Relaxed structures from a DFT study of Na on Ga's site at the perfect basal screw dislocation in GaN (P63mc)

They can include metastable forms and reference structures, such as a clean host or a free molecule. Learned potentials proposed many of the starting structures, and made any amorphous part.

The defect in the dipole's cell (Ga287N288Na, net moment 2 μB), relaxed in r2SCAN:
576
Lattice="16.6421 -15.5336 1.5917 16.5744 15.5336 -1.592 0 0 12.7345" pbc="T T T"
N 23.27 7.442 -0.706
Ga 10.369 8.069 -0.614
N 12.211 7.443 -0.47
Ga 21.433 8.092 -0.531
N 21.436 10.044 -0.503
Ga 12.216 10.658 -0.472
N 21.435 4.867 -0.433
Ga 12.22 5.495 -0.418
N 17.739 7.456 -0.418
Ga 15.898 8.089 -0.402
N 15.901 10.039 -0.397
Ga 17.739 10.679 -0.398
Ga 21.428 2.909 -0.291
N 15.905 4.864 -0.322
Ga 17.74 5.506 -0.339
N 17.737 12.629 -0.319
Ga 15.898 13.264 -0.286
N 12.203 2.262 -0.191
N 17.727 2.276 -0.159
Ga 15.893 2.915 -0.159
N 15.922 -0.318 0.128
Ga 17.75 0.33 0.104
N 21.48 -0.323 0.174
Ga 12.238 0.317 0.173
N 3.861 2.274 0.211
Ga 29.751 2.912 0.207
N 17.765 -2.904 0.319
Ga 15.928 -2.268 0.292
N 12.243 -2.918 0.382
Ga 21.476 -2.28 0.415
N 10.428 -0.324 0.371
Ga 23.316 0.293 0.351
N 26.033 2.237 0.38
Ga 10.412 -2.267 0.525
N 10.403 -5.499 0.644
Ga 7.608 2.903 0.564
N 7.611 4.851 0.616
Ga 26.054 5.486 0.618
Ga 23.31 -4.866 0.682
N 23.3 -2.925 0.686
Ga 6.7 -4.847 0.928
N 24.222 4.84 0.946
Ga 24.204 8.086 0.866
N 27.022 -5.519 0.967
N 6.689 -2.893 0.959
Ga 24.232 2.885 0.973
Ga 9.443 5.484 0.969
N 9.432 7.434 0.963
Ga 27.04 -2.291 1.103
N 20.502 7.457 1.073
Ga 13.135 8.082 1.13
N 13.141 10.029 1.126
Ga 20.504 10.679 1.106
N 28.873 -2.93 1.228
Ga 4.853 -2.271 1.173
N 9.391 2.248 1.241
N 13.146 4.857 1.197
Ga 20.503 5.507 1.161
N 14.976 7.451 1.191
Ga 18.662 8.093 1.167
N 18.664 10.043 1.184
Ga 14.977 10.672 1.199
N 27.097 -0.349 1.314
Ga 6.642 0.351 1.317
N 20.479 2.27 1.342
N 18.666 4.871 1.257
Ga 14.981 5.501 1.257
N 14.98 12.621 1.291
Ga 18.658 13.267 1.281
N 4.836 -0.32 1.393
N 14.967 2.27 1.447
Ga 13.134 2.911 1.391
Ga 18.653 2.92 1.408
N 32.542 -0.32 1.473
Ga 1.152 0.328 1.489
Ga 28.884 0.314 1.456
N 15.009 -13.264 1.732
N 18.693 -0.315 1.712
Ga 14.995 0.322 1.7
Ga 20.523 0.334 1.713
Ga 18.681 -12.612 1.756
N 13.171 -0.323 1.78
N 28.829 2.263 1.793
Ga 4.794 2.926 1.843
N 18.698 -10.662 1.914
Ga 15.016 -10.031 1.922
N 15.005 -2.91 1.899
Ga 13.168 -2.272 1.947
Ga 18.695 -2.267 1.899
N 13.181 -10.674 1.986
Ga 20.534 -10.022 2.002
N 15.008 -8.081 1.991
Ga 18.695 -7.439 2.009
N 18.698 -5.489 1.997
Ga 15.008 -4.859 1.988
N 20.531 -2.901 2.01
Ga 9.443 0.319 1.954
N 6.589 2.242 2.027
Ga 26.999 2.906 1.957
N 20.534 -8.075 2.1
Ga 13.168 -7.447 2.056
N 13.17 -5.499 2.068
Ga 20.539 -4.854 2.074
N 24.318 -0.329 2.124
N 9.465 -8.093 2.224
Ga 9.472 -4.855 2.249
N 9.461 -2.905 2.158
N 26.999 4.853 2.173
Ga 6.662 5.488 2.199
Ga 24.238 -7.456 2.314
N 24.247 -5.505 2.294
Ga 24.258 -2.269 2.279
N 7.634 -5.493 2.496
Ga 26.084 -4.871 2.54
Ga 7.639 -2.255 2.54
Ga 23.273 5.487 2.548
N 23.27 7.443 2.475
N 26.08 -2.924 2.647
N 10.387 4.849 2.601
Ga 10.366 8.078 2.568
N 23.2 2.236 2.699
N 12.207 7.447 2.714
Ga 21.432 8.091 2.65
N 21.436 10.044 2.68
Ga 12.21 10.665 2.71
N 3.921 -2.902 2.764
Ga 29.786 -2.276 2.846
N 7.686 -0.312 2.755
Ga 10.376 2.906 2.831
N 21.43 4.876 2.752
Ga 12.218 5.497 2.765
Ga 17.738 5.508 2.843
N 17.737 7.458 2.765
Ga 15.897 8.091 2.782
N 15.9 10.04 2.789
Ga 17.738 10.68 2.786
Ga 26.066 0.308 2.872
Ga 21.406 2.924 2.897
N 15.903 4.865 2.861
N 17.734 12.63 2.866
Ga 15.895 13.265 2.9
N 29.804 -0.328 3.032
Ga 3.901 0.34 3.035
N 12.202 2.262 2.992
N 17.723 2.274 3.02
Ga 15.891 2.915 3.022
N 2.077 -0.317 3.057
Ga 31.621 0.322 3.087
N 17.761 -13.26 3.327
Ga 15.931 -12.618 3.338
N 15.925 -0.318 3.306
Ga 17.755 0.327 3.274
N 21.443 -0.319 3.371
Ga 12.235 0.317 3.355
N 3.861 2.275 3.396
Ga 29.755 2.914 3.39
N 15.939 -10.669 3.5
Ga 17.775 -10.025 3.512
N 17.766 -2.903 3.498
Ga 15.928 -2.268 3.473
Ga 23.245 0.354 3.502
N 26.013 2.249 3.543
N 21.463 -10.658 3.596
Ga 12.256 -10.033 3.601
N 17.771 -8.076 3.593
Ga 15.932 -7.442 3.582
N 15.933 -5.493 3.582
Ga 17.772 -4.854 3.578
N 12.243 -2.918 3.565
Ga 21.463 -2.272 3.603
N 10.426 -0.323 3.554
N 12.241 -8.082 3.655
Ga 21.465 -7.442 3.706
N 21.469 -5.49 3.684
Ga 12.243 -4.864 3.665
Ga 10.411 -2.267 3.708
Ga 7.609 2.904 3.748
Ga 10.401 -7.448 3.801
N 10.403 -5.497 3.827
N 7.612 4.853 3.8
Ga 26.056 5.499 3.798
N 23.301 -8.092 3.884
Ga 23.309 -4.852 3.859
N 23.296 -2.899 3.852
Ga 24.203 8.095 4.044
N 27.014 -5.505 4.147
Ga 6.7 -4.845 4.11
N 6.689 -2.892 4.142
N 24.222 4.861 4.128
N 9.43 7.443 4.145
Ga 24.224 2.914 4.15
Ga 9.443 5.49 4.152
Ga 27.021 -2.272 4.277
Ga 20.496 5.515 4.342
N 20.499 7.464 4.256
Ga 13.132 8.087 4.313
N 13.135 10.036 4.309
Ga 20.504 10.681 4.288
N 28.854 -2.921 4.409
Ga 4.854 -2.27 4.356
N 9.392 2.248 4.425
N 13.144 4.859 4.38
N 18.661 4.874 4.44
Ga 14.979 5.503 4.44
N 14.973 7.453 4.374
Ga 18.659 8.096 4.35
N 18.664 10.046 4.367
Ga 14.972 10.675 4.382
N 27.041 -0.326 4.456
Ga 6.644 0.352 4.5
N 20.462 2.278 4.53
N 14.968 12.626 4.475
Ga 18.659 13.268 4.464
N 4.838 -0.319 4.576
Ga 28.85 0.317 4.625
N 14.964 2.271 4.628
Ga 13.132 2.912 4.574
Ga 18.64 2.923 4.591
N 32.537 -0.319 4.664
Ga 1.149 0.328 4.676
N 15.011 -13.263 4.918
Ga 18.68 -12.612 4.941
N 18.673 -0.317 4.892
Ga 14.99 0.322 4.877
Ga 20.493 0.341 4.902
N 13.168 -0.323 4.96
N 28.819 2.265 4.969
Ga 4.795 2.927 5.027
N 18.697 -10.662 5.098
Ga 15.019 -10.03 5.106
N 15.004 -2.91 5.079
Ga 13.168 -2.272 5.129
Ga 18.687 -2.268 5.083
Ga 9.444 0.319 5.138
Ga 26.995 2.916 5.124
N 13.184 -10.672 5.17
Ga 20.534 -10.021 5.186
N 15.009 -8.08 5.174
Ga 13.17 -7.445 5.239
Ga 18.695 -7.439 5.193
N 18.697 -5.49 5.18
Ga 15.008 -4.859 5.171
N 20.525 -2.901 5.192
N 24.29 -0.308 5.246
N 6.589 2.242 5.211
N 20.533 -8.074 5.283
N 13.17 -5.497 5.251
Ga 20.537 -4.853 5.258
N 9.462 -2.902 5.341
N 27.001 4.861 5.35
N 9.466 -8.083 5.407
Ga 9.473 -4.851 5.431
Ga 6.663 5.491 5.382
Ga 24.235 -7.446 5.498
N 24.24 -5.491 5.475
Ga 24.243 -2.252 5.452
N 7.635 -5.487 5.679
Ga 26.078 -4.857 5.722
Ga 7.64 -2.254 5.723
Ga 23.266 5.518 5.718
N 23.266 7.464 5.655
N 26.066 -2.907 5.825
N 10.386 4.85 5.783
Ga 10.362 8.086 5.752
Ga 21.428 8.101 5.832
N 3.922 -2.901 5.947
N 7.687 -0.312 5.939
N 23.193 2.259 5.866
N 21.429 4.887 5.933
Ga 12.217 5.5 5.949
N 12.204 7.451 5.897
N 17.736 7.46 5.949
N 21.434 10.05 5.864
Ga 12.204 10.671 5.895
Ga 29.77 -2.273 6.029
Ga 26.037 0.329 6.035
Ga 10.376 2.907 6.015
N 15.9 4.866 6.044
Ga 17.735 5.51 6.026
Ga 15.896 8.092 5.965
N 15.9 10.042 5.969
Ga 17.738 10.681 5.968
N 17.734 12.631 6.047
Ga 21.395 2.937 6.076
Ga 15.895 13.266 6.079
N 2.08 -0.316 6.239
N 29.765 -0.323 6.211
Ga 3.903 0.34 6.218
N 12.203 2.262 6.177
N 17.712 2.275 6.202
Ga 15.883 2.917 6.206
Ga 31.599 0.321 6.27
Ga 17.73 0.327 6.449
N 17.759 -13.259 6.512
Ga 15.928 -12.619 6.525
N 15.906 -0.32 6.484
N 21.426 -0.313 6.538
Ga 12.238 0.317 6.539
Ga 23.213 0.389 6.64
N 3.861 2.275 6.579
Ga 29.741 2.911 6.573
N 15.938 -10.67 6.686
Ga 17.774 -10.026 6.696
N 12.245 -2.916 6.749
N 17.759 -2.908 6.679
Ga 15.924 -2.269 6.656
N 10.428 -0.323 6.739
N 26.009 2.268 6.709
N 21.463 -10.656 6.779
Ga 12.259 -10.03 6.782
N 12.242 -8.08 6.838
N 17.77 -8.077 6.777
Ga 15.931 -7.443 6.766
N 15.93 -5.494 6.765
Ga 12.245 -4.862 6.849
Ga 17.769 -4.856 6.762
Ga 21.452 -2.267 6.787
Ga 21.466 -7.442 6.888
N 21.472 -5.492 6.864
Ga 10.412 -2.267 6.892
Ga 7.609 2.904 6.931
Ga 10.404 -7.439 6.982
N 10.405 -5.491 7.01
Ga 23.306 -4.839 7.044
N 23.292 -2.878 7.036
N 7.612 4.852 6.983
Ga 26.068 5.518 6.974
N 23.303 -8.089 7.067
Ga 24.203 8.092 7.231
N 27.006 -5.494 7.329
Ga 6.7 -4.845 7.295
N 6.69 -2.891 7.326
Ga 24.244 2.984 7.269
N 24.232 4.916 7.288
Ga 9.441 5.49 7.334
N 9.427 7.442 7.326
N 20.499 7.468 7.44
Ga 4.854 -2.27 7.539
Ga 27.001 -2.267 7.462
Ga 20.492 5.522 7.522
Ga 13.134 8.087 7.495
Ga 18.658 8.098 7.534
N 13.139 10.035 7.486
Ga 20.503 10.682 7.474
N 28.839 -2.913 7.594
N 26.982 -0.318 7.643
N 9.392 2.248 7.608
N 13.145 4.859 7.563
N 18.659 4.873 7.622
Ga 14.98 5.503 7.625
N 14.975 7.453 7.557
N 18.663 10.047 7.551
Ga 14.975 10.675 7.564
Ga 18.658 13.268 7.647
Ga 6.644 0.351 7.684
N 20.451 2.27 7.701
N 14.975 12.625 7.654
N 4.839 -0.319 7.76
N 32.538 -0.318 7.836
Ga 28.825 0.318 7.818
N 14.966 2.27 7.816
Ga 13.133 2.912 7.759
Ga 18.63 2.921 7.771
Ga 1.149 0.329 7.854
N 15 -13.264 8.101
Ga 18.681 -12.611 8.125
N 13.17 -0.323 8.147
N 18.633 -0.322 8.055
Ga 14.994 0.321 8.066
Ga 20.462 0.324 8.075
N 28.802 2.263 8.156
Ga 4.795 2.927 8.21
N 18.698 -10.661 8.282
Ga 15.015 -10.031 8.29
N 15.005 -2.91 8.266
Ga 13.169 -2.271 8.315
Ga 18.685 -2.269 8.263
N 24.32 -0.245 8.333
Ga 9.444 0.319 8.322
Ga 26.976 2.909 8.313
N 13.179 -10.674 8.354
Ga 20.535 -10.019 8.37
N 15.008 -8.081 8.359
Ga 13.169 -7.445 8.424
Ga 18.693 -7.442 8.377
N 13.17 -5.497 8.436
N 18.691 -5.495 8.364
Ga 15.008 -4.858 8.356
Ga 20.533 -4.865 8.437
N 20.514 -2.927 8.36
N 6.59 2.242 8.395
N 20.534 -8.071 8.467
N 9.463 -2.903 8.526
N 26.99 4.854 8.533
N 9.471 -8.07 8.589
Ga 9.472 -4.853 8.616
Ga 6.663 5.49 8.564
Ga 24.233 -7.442 8.681
N 24.236 -5.484 8.658
Ga 24.215 -2.221 8.653
N 23.268 7.45 8.844
N 7.634 -5.488 8.864
Ga 26.07 -4.847 8.908
Ga 7.64 -2.255 8.908
N 23.239 2.526 8.944
Ga 23.272 5.496 8.909
Ga 10.366 8.078 8.929
N 26.048 -2.887 9.015
N 10.387 4.85 8.965
Ga 21.431 8.095 9.019
N 21.435 10.046 9.048
N 3.921 -2.9 9.131
N 7.687 -0.312 9.123
N 21.422 4.892 9.114
Ga 12.219 5.497 9.132
N 12.208 7.447 9.079
N 17.738 7.457 9.134
Ga 15.897 8.09 9.149
Ga 12.212 10.667 9.075
Ga 29.779 -2.272 9.207
Ga 10.376 2.907 9.198
Ga 21.368 2.939 9.238
N 15.904 4.864 9.228
Ga 17.739 5.508 9.212
N 15.901 10.04 9.153
Ga 17.738 10.681 9.153
N 17.736 12.631 9.231
Ga 26.03 0.341 9.302
Ga 15.897 13.265 9.262
N 2.078 -0.316 9.42
N 29.788 -0.322 9.373
Ga 3.902 0.34 9.4
Ga 31.612 0.323 9.443
N 12.203 2.262 9.361
N 17.724 2.273 9.394
Ga 15.891 2.913 9.393
Ga 17.748 0.322 9.644
N 17.758 -13.259 9.694
Ga 15.926 -12.618 9.705
N 21.246 -0.385 9.669
N 15.918 -0.319 9.677
Ga 12.238 0.317 9.725
Ga 15.927 -2.269 9.842
N 3.861 2.275 9.762
Ga 29.742 2.913 9.755
N 15.937 -10.67 9.868
Ga 17.773 -10.026 9.88
N 15.932 -5.493 9.95
Ga 17.771 -4.854 9.946
N 12.244 -2.917 9.933
N 17.765 -2.904 9.868
N 10.428 -0.324 9.923
N 26.006 2.252 9.922
N 21.463 -10.657 9.962
Ga 12.253 -10.033 9.968
N 12.239 -8.083 10.023
N 17.77 -8.078 9.962
Ga 15.931 -7.443 9.95
Ga 12.245 -4.863 10.034
Ga 21.438 -2.267 9.957
Ga 21.467 -7.438 10.074
N 21.472 -5.485 10.052
Ga 10.412 -2.267 10.077
Ga 7.609 2.904 10.114
N 23.302 -8.09 10.248
Ga 10.402 -7.442 10.171
N 10.404 -5.493 10.197
Ga 23.308 -4.828 10.229
N 23.293 -2.859 10.235
Na 23.22 0.433 10.226
N 7.612 4.852 10.166
Ga 26.059 5.493 10.166
Ga 24.202 8.088 10.417
N 27.017 -5.506 10.498
Ga 6.7 -4.846 10.479
N 6.689 -2.892 10.51
Ga 24.242 2.909 10.542
N 24.219 4.859 10.494
Ga 9.443 5.489 10.518
N 9.432 7.441 10.509
N 20.501 7.461 10.626
Ga 4.854 -2.27 10.723
Ga 27.027 -2.269 10.652
N 13.147 4.857 10.746
Ga 20.499 5.513 10.72
N 14.976 7.451 10.741
Ga 13.135 8.082 10.679
Ga 18.66 8.095 10.719
N 13.14 10.03 10.671
N 18.664 10.044 10.735
Ga 14.977 10.673 10.748
Ga 20.504 10.68 10.657
N 28.863 -2.921 10.771
N 27.077 -0.327 10.815
N 9.392 2.247 10.791
N 18.665 4.869 10.808
Ga 14.981 5.501 10.808
N 14.98 12.622 10.839
Ga 18.658 13.267 10.831
N 4.838 -0.319 10.943
Ga 6.644 0.351 10.868
N 20.486 2.274 10.889
Ga 13.135 2.91 10.942
N 32.539 -0.318 11.018
Ga 1.15 0.328 11.037
Ga 28.873 0.317 10.99
N 14.968 2.27 11
Ga 18.651 2.917 10.96
N 15.001 -13.263 11.282
Ga 18.68 -12.612 11.307
N 13.172 -0.323 11.331
N 18.663 -0.315 11.275
Ga 14.997 0.321 11.252
Ga 20.497 0.325 11.254
N 28.821 2.263 11.341
Ga 4.794 2.926 11.394
N 13.178 -10.674 11.536
N 18.698 -10.662 11.465
Ga 15.015 -10.031 11.473
N 15.008 -8.081 11.542
N 18.695 -5.491 11.548
Ga 15.008 -4.859 11.54
N 15.006 -2.909 11.451
Ga 13.169 -2.272 11.499
Ga 18.691 -2.266 11.453
Ga 9.444 0.319 11.506
Ga 26.992 2.893 11.52
Ga 20.534 -10.021 11.552
N 20.534 -8.073 11.649
Ga 13.168 -7.448 11.608
Ga 18.694 -7.44 11.56
N 13.17 -5.499 11.62
Ga 20.537 -4.857 11.627
N 20.525 -2.908 11.567
N 6.589 2.242 11.578
N 9.461 -2.904 11.71
N 26.992 4.845 11.721
Ga 6.663 5.489 11.748
N 9.465 -8.09 11.774
N 24.246 -5.494 11.837
Ga 9.471 -4.854 11.801
Ga 24.236 -7.448 11.861
Ga 24.304 -2.291 11.878
N 24.502 -0.425 11.863
N 7.633 -5.492 12.048
Ga 26.099 -4.886 12.092
Ga 7.639 -2.255 12.091
N 10.387 4.849 12.149
Ga 23.27 5.488 12.108
N 26.124 -2.96 12.203
N 23.228 2.21 12.223
N 3.922 -2.902 12.315
N 7.686 -0.312 12.306
Ga 29.784 -2.277 12.393
Ga 10.376 2.906 12.381
Ga 26.134 0.27 12.484
N 2.078 -0.316 12.604
N 29.798 -0.326 12.569
Ga 3.902 0.339 12.584
Ga 31.619 0.321 12.632
N 17.759 -13.26 12.877
Ga 15.927 -12.619 12.888
N 15.938 -10.669 13.051
N 21.463 -10.657 13.146
Ga 17.774 -10.025 13.063
N 17.771 -8.076 13.145
Ga 15.932 -7.442 13.133
N 15.933 -5.493 13.133
Ga 17.772 -4.854 13.13
Ga 12.252 -10.037 13.152
N 12.239 -8.086 13.206
N 21.468 -5.497 13.236
Ga 12.243 -4.865 13.217
Ga 21.464 -7.446 13.257
N 23.303 -8.092 13.432
Ga 10.399 -7.45 13.355
